Calculated properties

Crystal	Space group	Case	Functional	Volume [Å³ per atom]
C2N2	Pbca	+1% biaxial strain in the (001) plane	r2SCAN+D3(BJ)	16.0
C2N4O4Se3	C2/c	-	HSE06+D3	17.0
C6H4IN3	No. 43	-	HSE06+D3(BJ)	13.0
Cd3Hg2S3Te2	No. 119	-	PBEsol	28.6
Sc4Ir3	R-3m	+1% uniaxial strain along [11-20]	r2SCAN	18.6
Gd2C	No. 166	-2% uniaxial strain along [0001]	HSE06	23.6
layered perovskite Sr2MoO4	I4/mmm	+2% uniaxial strain along [001]	PBEsol	14.0
W2Ru7Co	P3m1	-	HSE06	13.7